Relaxed structures from a DFT study of a Si vacancy near the interface of Hf0.5Zr0.5O2/SiO2 on Si(001)

They can include metastable forms and reference structures, such as a clean host or a free molecule. Learned potentials proposed many of the starting structures, and made any amorphous part.

A periodic cell (H4Hf17O130Si121Zr16, charge +1, net moment 1 μB), relaxed in r2SCAN:
288
Lattice="10.8885 0 0 0 10.8885 0 1.0861 -0.355 38.0228" pbc="T T T"
O 2.818 2.717 0.183
O 8.277 8.107 0.246
Si 3.999 3.842 0.293
Si 9.426 9.257 0.265
Si 1.549 1.723 0.419
Si 1.984 7.04 0.374
Si 7.168 6.955 0.516
Si 4.08 9.39 0.457
Si 7.464 1.793 0.587
Si 9.107 3.593 0.654
Si 0.21 8.12 1.549
Si 8.448 0.01 1.721
Si 2.793 0.054 1.656
Si 5.627 2.776 1.688
Si 2.999 5.454 1.732
Si 5.598 8.172 1.777
Si 0.055 2.764 1.854
Si 8.215 5.372 1.895
Si 4.236 1.39 3.02
Si 9.743 6.797 3.012
Si 1.482 9.505 3.006
Si 1.531 4.142 3.066
Si 7.005 9.564 3.054
Si 9.74 1.294 3.193
Si 4.304 6.775 3.161
Si 6.797 4.096 3.261
Si 5.604 0.024 4.398
Si 2.875 2.748 4.434
Si 8.361 8.146 4.392
Si 2.901 8.174 4.423
Si 8.304 2.705 4.457
Si 0.186 5.457 4.453
Si 0.214 10.814 4.483
Si 5.469 5.443 4.699
Si 1.471 6.878 5.745
Si 1.571 1.325 5.775
Si 6.944 1.367 5.79
Si 9.709 4.071 5.782
Si 7.017 6.811 5.823
Si 4.28 9.537 5.783
Si 9.707 9.489 5.787
Si 3.983 4.097 6.05
Si 8.376 0.027 7.138
Si 0.253 2.737 7.104
Si 2.953 0.02 7.162
Si 5.593 2.747 7.18
Si 8.389 5.444 7.166
Si 0.205 8.166 7.207
Si 5.684 8.212 7.151
Si 1.821 4.153 8.18
Si 4.342 1.342 8.547
Si 9.753 1.392 8.476
Si 7.004 4.084 8.504
Si 9.76 6.789 8.536
Si 4.348 6.861 8.507
Si 1.589 9.541 8.511
Si 7.071 9.552 8.512
Si 0.389 5.439 9.72
Si 11.081 0.003 9.83
Si 8.384 2.727 9.847
Si 3.007 2.827 9.774
Si 5.744 0.017 9.885
Si 5.67 5.464 9.859
Si 2.979 8.195 9.857
Si 8.405 8.176 9.886
Si 1.596 1.428 11.035
Si 9.799 4.109 11.102
Si 1.629 6.814 11.187
Si 7.024 6.829 11.226
Si 4.396 9.544 11.205
Si 7.07 1.375 11.286
Si 4.348 4.12 11.259
Si 9.74 9.55 11.264
Si 3.008 0.127 12.378
Si 11.101 2.68 12.416
Si 8.43 5.475 12.527
Si 5.719 2.748 12.647
Si 2.999 5.525 12.6
Si 5.715 8.188 12.642
Si 11.151 8.174 12.556
Si 8.365 -0.025 12.699
Si 1.562 4.057 13.709
Si 1.707 9.627 13.709
Si 4.32 1.337 13.924
Si 9.822 1.347 13.915
Si 9.776 6.833 13.925
Si 7.077 4.142 13.993
Si 4.283 6.928 14.049
Si 7.036 9.5 14.158
Si 0.589 0.189 15.147
Si 2.656 2.531 15.066
Si 10.976 5.2 15.078
Si 8.763 2.981 15.193
Si 3.308 8.795 15.21
Si 5.127 10.423 15.237
Si 5.89 5.773 15.303
Si 8.277 7.864 15.46
O 1.611 1.385 15.585
O 9.88 4.1 15.67
O 7.095 6.78 15.746
H 0.882 5.832 16.152
O 3.074 3.339 16.405
O 8.199 2.208 16.513
O 11.22 10.252 16.538
H 5.398 -0.028 16.636
O 5.149 5.406 16.701
O 2.507 8.672 16.662
O 8.942 8.121 16.939
Si 1.306 9.378 17.529
O 6.494 3.564 17.886
Si 7.878 2.734 18.018
Si 2.602 3.401 17.958
O 10.047 5.935 17.964
O 1.08 4.003 18.054
Si 5.333 4.663 18.124
Si 9.808 7.524 18.194
O 11.25 8.26 18.212
O 9.243 3.496 18.494
O 2.675 1.921 18.574
O 3.841 4.233 18.623
Si 10.518 4.522 18.636
O 1.992 10.285 18.674
O 7.469 1.522 18.975
O 5.954 5.595 19.29
Si 2.075 0.776 19.532
O 9.022 7.761 19.615
O 11.453 1.264 19.894
O 6.647 10.107 19.986
O 10.753 4.783 20.202
Si 7.528 0.57 20.272
O 9.122 0.263 20.452
Si 6.39 5.229 20.814
O 2.942 0.6 20.876
Si 10.387 1.036 21.066
O 7.843 4.585 21.073
Si 9.216 8.028 21.215
Hf 6.001 8.834 21.329
O 5.303 4.183 21.451
O 6.373 6.703 21.509
O 10.41 8.98 21.539
O 7.076 1.242 21.66
O 3.278 5.772 21.696
Zr 9.744 4.494 21.825
O 10.037 2.431 21.889
O 4.151 8.255 21.925
O 7.878 8.62 22.033
O 9.352 6.63 22.082
O 2.874 3.156 22.18
Si 3.912 4.378 22.222
O 1.557 7.686 22.186
O 11.033 0.299 22.36
Si 3.029 7.193 22.41
O 5.407 10.302 22.599
Hf 3.159 1.06 22.793
Zr 0.693 9.237 23.138
O 11.32 4.813 23.165
O 2.582 9.988 23.298
Zr 7.601 6.664 23.356
Hf 6.591 0.877 23.56
O 4.903 1.96 23.603
O 1.606 1.833 23.757
O 6.476 5.036 23.848
O 3.858 4.602 23.882
O 8.874 4.889 23.949
Hf 10.443 1.563 23.968
O 8.421 1.989 24.02
O 3.35 7.207 24.084
O 5.886 7.633 24.081
Hf 1.863 3.84 24.205
Zr 4.439 9.217 24.16
O 11.485 7.841 24.714
Zr 10.442 6.03 24.782
O 8.738 7.473 24.831
O 10.633 10.651 24.785
O 6.257 10.17 24.915
Hf 5.045 5.945 25.02
O 3.718 0.338 25.107
Zr 7.527 3.633 25.06
O 10.995 3.092 25.289
O 1.405 5.481 25.505
O 6.589 1.695 25.572
Zr 4.546 2.223 25.778
O 2.704 3.028 25.947
O 5.596 4.044 25.966
Hf 2.156 7.326 26.062
O 3.714 8.771 26.08
O 6.712 6.285 26.36
O 3.776 6.049 26.562
O 8.633 9.752 26.579
O 9.788 5.996 26.661
Zr 6.832 -0.246 26.801
Hf 8.307 7.59 26.837
Hf 10.534 10.452 26.833
O 1.463 0.797 26.919
O 1.268 9.128 26.927
O 7.999 3.751 26.971
Zr 3.028 10.479 26.963
O 9.934 1.48 27.109
Hf 0.92 2.734 27.193
O 4.719 0.885 27.401
O 6.523 8.799 27.625
Zr 6.493 4.929 27.938
O 1.882 6.869 28.101
O 9.956 7.919 28.111
O 7.286 1.136 28.24
O 10.39 3.926 28.269
O 2.236 3.755 28.391
Hf 8.877 2.509 28.461
O 4.897 3.647 28.479
Zr 3.348 5.468 28.551
O 8.019 6.176 28.61
Hf 9.949 5.863 28.826
O 5.204 6.401 28.921
O 10.603 10.336 28.93
O 2.768 9.699 28.953
Zr 11.705 8.515 29.054
Zr 5.604 1.878 29.263
O 0.89 1.865 29.438
O 7.283 3.464 29.477
Hf 5.772 8.328 29.459
O 5.404 10.462 29.718
O 3.721 1.494 29.962
O 11.061 6.928 30.211
Hf 2.338 2.948 30.278
O 9.233 1.871 30.36
O 2.897 5.088 30.452
O 7.371 8.195 30.469
Hf 3.603 10.354 30.592
Zr 10.868 0.485 30.669
O 9.528 4.669 30.819
O 4.413 8.466 30.981
O 0.891 9.36 30.982
O 5.825 2.51 31.336
Zr 7.901 3.244 31.49
O 1.961 0.861 31.687
O 1.031 3.681 31.728
Si 10.56 4.502 32.039
Si 7.696 8.411 32.035
O 3.476 3.357 32.161
O 7.07 4.951 32.184
Hf 11.146 7.858 32.221
O 2.381 7.214 32.343
O 9.157 7.854 32.309
O 9.868 0.113 32.401
O 7.449 9.961 32.404
Zr 2.498 5.176 32.548
Si 4.814 2.597 32.609
O 7.78 1.712 32.749
O 11.205 5.811 32.719
O 3.206 9.838 32.784
O 6.492 7.606 32.871
Si 8.389 0.25 33.028
O 4.261 1.117 33.015
Hf 4.048 7.956 33.031
Si 2.746 0.476 33.078
O 4.719 5.952 33.055
O 9.756 3.588 33.159
Si 6.365 5.954 33.2
O 5.41 3.329 33.946
O 11.186 8.703 34.029
O 1.912 0.78 34.398
O 2.413 5.21 34.522
O 7.164 5.842 34.626
O 8.232 0.065 34.657
Si 9.964 3.437 34.812
O 3.398 7.634 34.907
O 11.482 2.879 35.19
O 3.459 2.544 35.447
O 8.77 2.514 35.361
O 9.624 4.91 35.378
O 9.242 7.461 35.367
Si 1.931 1.949 35.527
Si 5.084 2.802 35.464
Si 2.432 6.473 35.528
Si 10.741 8.13 35.455
Si 7.782 1.253 35.65
O 6.17 1.579 35.623
Si 8.472 6.051 35.573
O 11.815 6.99 35.862
O 5.409 3.802 36.723
O 10.775 9.22 36.704
O 1.838 1.252 36.999
O 2.879 5.899 36.994
O 7.867 5.966 37.09
O 8.11 0.806 37.167
H 5.831 9.611 37.282
H 10.642 3.744 37.362
O 4.068 7.917 38.007

A periodic cell (H4Hf17O130Si121Zr16, charge +2), relaxed in r2SCAN:
288
Lattice="10.8885 0 0 0 10.8885 0 1.0861 -0.355 38.0228" pbc="T T T"
O 2.828 2.725 0.203
Si 9.434 9.27 0.249
Si 4.006 3.853 0.278
O 8.282 8.125 0.261
Si 1.555 1.732 0.409
Si 1.991 7.051 0.357
Si 4.089 9.404 0.439
Si 7.178 6.964 0.501
Si 7.477 1.803 0.566
Si 9.126 3.603 0.631
Si 0.221 8.136 1.54
Si 2.801 0.064 1.648
Si 8.459 0.024 1.713
Si 5.64 2.785 1.673
Si 3.007 5.465 1.72
Si 0.062 2.772 1.848
Si 5.606 8.185 1.762
Si 8.239 5.382 1.875
Si 4.251 1.396 3.004
Si 9.756 6.81 3
Si 1.49 9.518 2.999
Si 7.013 9.575 3.04
Si 1.539 4.155 3.053
Si 4.31 6.79 3.143
Si 9.75 1.302 3.187
Si 6.828 4.099 3.234
Si 5.612 0.03 4.389
Si 2.882 2.757 4.415
Si 0.194 5.468 4.445
Si 2.901 8.175 4.415
Si 8.374 8.161 4.379
Si 8.315 2.71 4.454
Si 0.224 10.828 4.481
Si 5.506 5.46 4.656
Si 1.483 6.875 5.746
Si 1.582 1.344 5.775
Si 6.955 1.366 5.782
Si 9.717 4.083 5.776
Si 7.04 6.812 5.808
Si 9.717 9.496 5.78
Si 4.271 9.551 5.769
Si 4.063 4.09 5.983
Si 8.383 0.028 7.13
Si 0.261 2.756 7.102
Si 5.691 8.223 7.114
Si 2.955 0.03 7.161
Si 5.605 2.743 7.173
Si 8.397 5.451 7.167
Si 11.091 8.161 7.197
Si 1.777 4.158 8.27
Si 4.34 1.351 8.545
Si 9.754 1.4 8.476
Si 7.017 4.079 8.494
Si 9.758 6.794 8.541
Si 1.572 9.555 8.494
Si 7.076 9.557 8.524
Si 4.473 6.987 8.674
Si 11.071 0.004 9.831
Si 3.009 2.822 9.793
Si 0.352 5.441 9.763
Si 5.734 0.019 9.882
Si 8.38 2.721 9.853
Si 5.682 5.414 9.893
Si 2.911 8.203 9.88
Si 8.401 8.174 9.892
Si 1.584 1.421 11.042
Si 9.776 4.095 11.131
Si 1.604 6.799 11.225
Si 7.027 6.838 11.249
Si 4.405 9.534 11.21
Si 7.063 1.369 11.293
Si 4.33 4.105 11.297
Si 9.733 9.55 11.272
Si 2.989 0.109 12.381
Si 11.094 2.669 12.431
Si 2.991 5.522 12.626
Si 8.41 5.457 12.554
Si 11.133 8.172 12.576
Si 8.355 -0.032 12.705
Si 5.713 2.735 12.666
Si 5.702 8.178 12.659
Si 1.55 4.051 13.721
Si 1.696 9.618 13.723
Si 4.308 1.316 13.927
Si 9.81 1.337 13.926
Si 9.76 6.828 13.939
Si 7.058 4.129 14.023
Si 4.271 6.925 14.068
Si 7.029 9.495 14.17
Si 2.644 2.523 15.076
Si 10.964 5.196 15.093
Si 0.576 0.18 15.162
Si 8.754 2.967 15.212
Si 3.298 8.791 15.229
Si 5.872 5.766 15.325
Si 5.12 10.416 15.251
Si 8.268 7.856 15.477
O 1.593 1.383 15.582
O 9.871 4.09 15.667
O 7.083 6.774 15.741
H 0.875 5.837 16.156
O 3.071 3.332 16.404
O 8.199 2.184 16.522
O 11.211 10.238 16.544
H 5.401 -0.025 16.643
O 5.122 5.418 16.715
O 2.495 8.665 16.669
O 8.935 8.114 16.944
Si 1.294 9.369 17.549
O 6.494 3.574 17.84
Si 7.867 2.73 18.027
Si 2.595 3.389 17.966
O 1.073 3.994 18.044
O 10.04 5.922 17.952
Si 5.328 4.657 18.133
Si 9.799 7.507 18.206
O 11.241 8.244 18.212
O 9.237 3.488 18.486
O 2.667 1.903 18.56
O 3.838 4.216 18.625
Si 10.512 4.514 18.643
O 1.983 10.277 18.681
O 7.428 1.535 18.984
O 5.957 5.582 19.291
Si 2.072 0.771 19.544
O 9.01 7.746 19.616
O 11.454 1.267 19.897
O 6.641 10.104 19.983
O 10.752 4.782 20.201
Si 7.518 0.567 20.275
O 9.118 0.274 20.419
Si 6.393 5.226 20.821
O 2.947 0.597 20.878
Si 10.377 1.038 21.062
O 7.846 4.579 21.065
Si 9.213 8.027 21.217
Hf 5.997 8.836 21.338
O 5.305 4.18 21.451
O 6.378 6.704 21.504
O 10.415 8.976 21.515
O 7.082 1.232 21.667
O 3.278 5.768 21.692
Zr 9.742 4.492 21.834
O 10.03 2.432 21.883
O 4.147 8.252 21.914
O 7.88 8.625 22.034
O 9.349 6.63 22.082
O 2.877 3.151 22.179
Si 3.913 4.375 22.223
O 1.554 7.681 22.179
O 11.008 0.292 22.358
Si 3.027 7.189 22.405
O 5.396 10.307 22.601
Hf 3.165 1.057 22.802
Zr 0.688 9.232 23.13
O 11.321 4.813 23.161
O 2.574 9.984 23.293
Zr 7.601 6.669 23.361
Hf 6.589 0.874 23.569
O 4.906 1.964 23.607
O 1.6 1.828 23.748
O 6.476 5.038 23.844
O 3.856 4.602 23.882
O 8.874 4.887 23.944
Hf 10.439 1.558 23.97
O 8.419 1.989 24.02
O 3.349 7.207 24.079
O 5.884 7.637 24.073
Hf 1.862 3.836 24.203
Zr 4.433 9.216 24.16
O 11.484 7.838 24.708
Zr 10.442 6.027 24.782
O 8.74 7.473 24.831
O 10.632 10.647 24.783
O 6.252 10.167 24.916
Hf 5.043 5.945 25.017
O 3.713 0.339 25.098
Zr 7.525 3.632 25.058
O 10.994 3.091 25.285
O 1.405 5.478 25.503
O 6.589 1.693 25.576
Zr 4.546 2.225 25.781
O 2.702 3.025 25.943
O 5.595 4.044 25.961
Hf 2.154 7.325 26.058
O 3.711 8.77 26.077
O 6.712 6.284 26.355
O 3.776 6.05 26.559
O 8.63 9.751 26.578
O 9.787 5.993 26.66
Zr 6.828 -0.25 26.803
Hf 8.306 7.589 26.836
Hf 10.531 10.45 26.83
O 1.459 0.796 26.918
O 1.265 9.126 26.922
O 7.997 3.749 26.969
Zr 3.024 10.479 26.958
O 9.932 1.479 27.104
Hf 0.917 2.733 27.188
O 4.716 0.881 27.398
O 6.524 8.792 27.624
Zr 6.491 4.929 27.934
O 1.878 6.866 28.098
O 9.955 7.917 28.109
O 7.285 1.132 28.241
O 10.388 3.923 28.269
O 2.235 3.752 28.389
Hf 8.875 2.507 28.456
O 4.896 3.64 28.471
Zr 3.345 5.467 28.545
O 8.017 6.174 28.608
Hf 9.948 5.861 28.822
O 5.202 6.397 28.919
O 2.766 9.695 28.946
O 10.601 10.335 28.929
Zr 11.704 8.514 29.048
Zr 5.603 1.875 29.258
O 0.89 1.863 29.439
O 7.281 3.462 29.475
Hf 5.775 8.322 29.456
O 5.4 10.453 29.712
O 3.722 1.489 29.963
O 11.058 6.929 30.212
Hf 2.338 2.945 30.274
O 9.23 1.869 30.359
O 2.896 5.088 30.45
O 7.374 8.194 30.468
Hf 3.599 10.349 30.584
Zr 10.868 0.483 30.664
O 9.527 4.666 30.82
O 4.412 8.46 30.978
O 0.899 9.36 30.977
O 5.828 2.503 31.334
Zr 7.902 3.241 31.482
O 1.963 0.86 31.689
O 1.034 3.681 31.727
Si 10.562 4.501 32.036
Si 7.697 8.414 32.032
O 3.479 3.357 32.159
O 7.073 4.948 32.184
Hf 11.146 7.856 32.208
O 2.382 7.214 32.343
O 9.158 7.859 32.316
O 9.87 0.11 32.401
O 7.446 9.964 32.403
Zr 2.499 5.176 32.538
Si 4.816 2.595 32.603
O 11.206 5.811 32.718
O 7.783 1.717 32.759
O 3.213 9.839 32.784
O 6.494 7.606 32.87
Si 8.391 0.251 33.023
O 4.262 1.123 33.029
Hf 4.053 7.957 33.02
Si 2.75 0.475 33.075
O 4.721 5.951 33.056
O 9.762 3.587 33.161
Si 6.367 5.955 33.194
O 5.414 3.332 33.941
O 11.199 8.7 34.024
O 1.918 0.779 34.401
O 2.41 5.208 34.521
O 7.17 5.844 34.623
O 8.237 0.063 34.655
Si 9.97 3.438 34.806
O 3.405 7.637 34.908
O 11.487 2.882 35.197
O 8.78 2.517 35.373
O 9.631 4.91 35.383
O 9.25 7.465 35.375
Si 10.752 8.131 35.444
Si 1.937 1.953 35.519
O 3.465 2.546 35.462
Si 5.089 2.804 35.452
Si 2.437 6.475 35.515
Si 7.789 1.255 35.638
O 6.177 1.586 35.632
Si 8.479 6.053 35.56
O 11.825 6.999 35.879
O 5.414 3.808 36.717
O 10.78 9.23 36.696
O 1.842 1.26 37
O 2.888 5.901 36.989
O 7.874 5.972 37.085
O 8.114 0.803 37.162
H 5.836 9.63 37.267
H 10.682 3.76 37.351
O 4.074 7.931 38.007

A periodic cell (H4Hf17O130Si121Zr16, charge +3, net moment 1 μB), relaxed in r2SCAN:
288
Lattice="10.8885 0 0 0 10.8885 0 1.0861 -0.355 38.0228" pbc="T T T"
O 2.855 2.766 0.226
Si 9.474 9.293 0.227
Si 4.038 3.882 0.256
Si 2.023 7.073 0.335
O 8.33 8.148 0.279
Si 1.588 1.76 0.403
Si 4.118 9.439 0.401
Si 7.532 1.832 0.524
Si 7.224 6.98 0.48
Si 9.209 3.62 0.577
Si 2.839 0.094 1.635
Si 0.26 8.173 1.558
Si 8.502 0.057 1.714
Si 5.698 2.808 1.665
Si 3.04 5.493 1.731
Si 5.644 8.221 1.726
Si 8.341 5.401 1.82
Si 0.104 2.797 1.866
Si 4.278 1.428 2.992
Si 9.822 6.814 3.01
Si 1.538 9.563 3
Si 7.046 9.594 3.017
Si 1.579 4.187 3.069
Si 4.355 6.842 3.115
Si 9.79 1.327 3.199
Si 6.944 4.126 3.168
Si 5.663 0.058 4.376
Si 2.937 2.798 4.424
Si 2.915 8.21 4.383
Si 8.421 8.209 4.36
Si 0.265 -0.019 4.502
Si 8.366 2.734 4.461
Si 0.259 5.506 4.483
Si 5.642 5.491 4.528
Si 1.61 1.409 5.8
Si 6.988 1.384 5.789
Si 9.754 4.115 5.792
Si 7.077 6.824 5.792
Si 1.622 6.888 5.841
Si 9.737 9.525 5.794
Si 4.252 9.587 5.751
Si 4.272 4.167 5.874
Si 5.806 8.363 6.996
Si 8.365 0.017 7.115
Si 2.947 0.052 7.178
Si 5.635 2.738 7.151
Si 0.234 2.763 7.154
Si 8.409 5.467 7.183
Si 11.079 8.18 7.17
Si 2.96 5.562 7.265
Si 4.311 1.399 8.541
Si 9.724 1.378 8.483
Si 6.999 4.092 8.487
Si 1.584 4.153 8.539
Si 1.571 9.533 8.485
Si 9.749 6.82 8.553
Si 7.035 9.568 8.561
Si 2.916 8.151 9.831
Si 5.673 0.039 9.894
Si 11.045 -0.022 9.858
Si 8.342 2.7 9.892
Si 2.94 2.779 9.868
Si 5.67 5.375 9.918
Si 11.076 5.44 9.915
Si 8.372 8.169 9.904
Si 1.547 1.369 11.094
Si 9.672 4.074 11.224
Si 1.592 6.799 11.217
Si 6.949 6.829 11.221
Si 4.359 9.471 11.162
Si 7.018 1.352 11.314
Si 4.287 4.097 11.302
Si 9.699 9.536 11.289
Si 2.933 0.031 12.397
Si 11.052 2.644 12.476
Si 8.3 5.424 12.6
Si 2.954 5.516 12.641
Si 11.106 8.171 12.594
Si 8.318 -0.048 12.73
Si 5.673 2.712 12.693
Si 5.663 8.173 12.666
Si 1.517 4.042 13.738
Si 1.655 9.584 13.774
Si 4.253 1.272 13.92
Si 9.706 6.805 13.921
Si 9.771 1.31 13.956
Si 6.982 4.105 14.071
Si 4.236 6.918 14.077
Si 6.989 9.476 14.185
Si 2.611 2.509 15.092
Si 10.917 5.183 15.099
Si 0.54 0.165 15.209
Si 8.712 2.943 15.241
Si 3.266 8.769 15.271
Si 5.086 10.401 15.274
Si 5.823 5.76 15.363
Si 8.24 7.839 15.492
O 1.542 1.387 15.595
O 9.827 4.075 15.663
O 7.06 6.749 15.739
H 0.812 5.855 16.154
O 3.069 3.31 16.409
O 8.166 2.162 16.546
O 11.2 10.222 16.584
H 5.371 -0.016 16.657
O 5.065 5.448 16.75
O 2.478 8.638 16.709
O 8.923 8.091 16.945
Si 1.279 9.347 17.595
O 6.492 3.614 17.815
Si 7.839 2.738 18.049
Si 2.582 3.367 17.976
O 1.061 3.979 18.032
O 10.02 5.9 17.95
Si 5.304 4.664 18.157
Si 9.778 7.483 18.222
O 11.22 8.217 18.233
O 2.653 1.875 18.55
O 9.229 3.47 18.486
O 3.823 4.19 18.639
Si 10.503 4.497 18.651
O 1.97 10.255 18.718
O 7.363 1.565 19.011
O 5.933 5.588 19.309
Si 2.068 0.762 19.566
O 8.98 7.729 19.619
O 11.454 1.269 19.911
O 6.631 10.107 19.985
O 10.753 4.774 20.201
Si 7.503 0.572 20.282
O 9.108 0.296 20.38
Si 6.392 5.232 20.835
O 2.952 0.599 20.889
Si 10.359 1.042 21.061
O 7.847 4.582 21.053
Si 9.208 8.028 21.218
Hf 5.995 8.843 21.351
O 5.31 4.179 21.463
O 6.384 6.711 21.512
O 10.422 8.971 21.483
O 7.092 1.221 21.686
O 3.283 5.767 21.693
Zr 9.739 4.495 21.841
O 10.019 2.437 21.881
O 4.145 8.254 21.911
O 7.883 8.636 22.04
O 9.347 6.634 22.085
O 2.883 3.15 22.187
Si 3.916 4.376 22.231
O 1.553 7.679 22.173
O 10.966 0.283 22.359
Si 3.026 7.189 22.403
O 5.383 10.317 22.608
Hf 3.172 1.057 22.817
Zr 0.682 9.229 23.119
O 11.321 4.815 23.158
O 2.563 9.984 23.293
Zr 7.603 6.679 23.37
Hf 6.59 0.873 23.585
O 4.913 1.975 23.619
O 1.591 1.823 23.738
O 6.478 5.046 23.843
O 3.855 4.607 23.888
O 8.875 4.891 23.943
Hf 10.433 1.556 23.973
O 8.416 1.995 24.027
O 3.348 7.21 24.077
O 5.883 7.644 24.073
Hf 1.86 3.834 24.198
Zr 4.426 9.217 24.162
O 11.485 7.838 24.701
Zr 10.446 6.028 24.782
O 8.747 7.48 24.835
O 10.633 10.645 24.786
O 6.25 10.165 24.922
Hf 5.045 5.95 25.016
O 3.712 0.342 25.09
Zr 7.526 3.637 25.058
O 10.996 3.095 25.283
O 1.408 5.479 25.5
O 6.592 1.693 25.588
Zr 4.551 2.233 25.787
O 2.702 3.024 25.939
O 5.597 4.049 25.961
Hf 2.153 7.327 26.052
O 3.711 8.772 26.077
O 6.718 6.284 26.352
O 3.778 6.054 26.56
O 8.63 9.754 26.582
O 9.792 5.994 26.661
Zr 6.827 -0.251 26.808
Hf 8.309 7.593 26.837
Hf 10.531 10.451 26.827
O 1.46 0.798 26.92
O 1.265 9.127 26.919
O 8.001 3.751 26.969
Zr 3.024 10.482 26.953
O 9.936 1.482 27.102
Hf 0.92 2.736 27.183
O 4.716 0.879 27.398
O 6.529 8.785 27.623
Zr 6.496 4.931 27.933
O 1.875 6.864 28.094
O 9.96 7.92 28.109
O 7.29 1.131 28.246
O 10.393 3.923 28.269
O 2.241 3.754 28.388
Hf 8.878 2.509 28.451
O 4.901 3.635 28.468
Zr 3.347 5.472 28.538
O 8.024 6.174 28.608
Hf 9.955 5.864 28.815
O 5.206 6.395 28.919
O 2.772 9.692 28.937
O 10.607 10.337 28.931
Zr 11.712 8.518 29.04
Zr 5.609 1.874 29.253
O 0.902 1.864 29.445
O 7.287 3.465 29.474
Hf 5.785 8.318 29.453
O 5.403 10.445 29.706
O 3.732 1.486 29.971
O 11.064 6.936 30.213
Hf 2.352 2.946 30.271
O 9.238 1.873 30.359
O 2.906 5.093 30.451
O 7.388 8.196 30.466
Hf 3.601 10.343 30.576
Zr 10.879 0.487 30.659
O 9.538 4.669 30.819
O 4.419 8.455 30.977
O 0.924 9.364 30.973
O 5.844 2.497 31.333
Zr 7.915 3.242 31.473
O 1.977 0.863 31.699
O 1.05 3.685 31.727
Si 10.578 4.506 32.03
Si 7.712 8.422 32.027
O 3.496 3.362 32.16
O 7.091 4.952 32.182
Hf 11.161 7.858 32.19
O 2.396 7.218 32.349
O 9.173 7.874 32.324
O 9.885 0.112 32.4
O 7.455 9.973 32.396
Zr 2.513 5.181 32.527
Si 4.832 2.598 32.598
O 11.22 5.815 32.718
O 7.801 1.728 32.772
O 3.238 9.843 32.788
O 6.509 7.614 32.868
Si 8.404 0.256 33.013
Hf 4.073 7.961 33.009
Si 2.771 0.477 33.077
O 4.279 1.135 33.051
O 4.74 5.954 33.059
O 9.781 3.593 33.161
Si 6.385 5.962 33.185
O 5.439 3.339 33.935
O 11.232 8.705 34.015
O 1.948 0.779 34.414
O 2.424 5.21 34.523
O 7.197 5.853 34.616
O 8.255 0.062 34.65
Si 9.997 3.445 34.797
O 3.432 7.644 34.914
O 11.515 2.891 35.191
O 8.816 2.52 35.385
Si 5.116 2.814 35.438
O 9.658 4.913 35.39
O 9.283 7.475 35.381
Si 10.785 8.139 35.428
Si 1.964 1.965 35.511
O 3.494 2.557 35.479
Si 8.509 6.062 35.541
Si 2.459 6.484 35.501
Si 7.817 1.261 35.622
O 6.207 1.604 35.647
O 11.855 7.016 35.896
O 5.442 3.83 36.706
O 10.811 9.251 36.682
O 1.864 1.29 37.009
O 2.911 5.908 36.989
O 7.904 5.992 37.076
O 8.149 0.796 37.152
H 5.839 9.665 37.218
H 10.824 3.735 37.308
O 4.107 7.95 38.004
